Calculated properties

| crystal | system | method | remark | result |
|---|---|---|---|---|
| a free-standing (111) film of 5 cation layers cut from polar orthorhombic (Pca21) ZrO2 | polar axis c, with 4 × (O replaced by 2 F) on each face per 46 Å² cell | r2SCAN+rVV10 | the same calculation in HSE06 missed its lab check; the k-mesh can miss a band edge | ionisation energy I from bulk Ev at the surface with positive bound charge 8.53 eV; ionization energy from the bulk VBM at the negative polar surface 9.22 eV |
| m-HfO₂ (001) slab in vacuum (P21/c, 6 cation layers) | 3 H₂O adsorbed on each surface per 26 Å² cell | HSE06 on r2SCAN+rVV10 geometries | not checked against measurements; some molecules are loosely bound and turn easily; sensitive to the arrangement of H; the k-mesh can miss a band edge | VBM depth below the mean vacuum level of the two faces 7.82 eV; χ (mean of both faces) 2.03 eV; theoretical band gap (counting any surface states) 5.79 eV |
| free-standing Hf₀.₅Zr₀.₅O₂ slab (parent phase: polar orthorhombic Pca21, orientation: (001), cation layers: 8) | polar direction c, Hf/Zr/Hf/Zr plane sequence, 1×2 slab cell, O²⁻ addition (positive face) and removal (negative face), 1 of each per 53 Å² cell | one-shot HSE06 on r2SCAN+rVV10 orbitals and geometries | not checked against measurements; the k-mesh can miss a band edge | ionisation energy of the positively polarised face 7.84 eV; ionisation energy I of the surface with negative bound charge 8.26 eV; depth of the conduction band minimum below the vacuum level of the positive polar face 3.11 eV; depth of the conduction band minimum below the vacuum level of the negative polar face 3.53 eV; theoretical band gap (counting any surface states) 4.73 eV |